Hg$_5$S$_6$Zn (P3m1), Hg-site Ag (site 2 of 5), 1 out of 20; r2SCAN (remark: doubtful: the moment doesn't fit the electron count, so bands are partly filled on this k-mesh); net spin magnetisation per cell: 0.545 μ_B; max. atomic spin moment m$_s$: 0.076 μ_B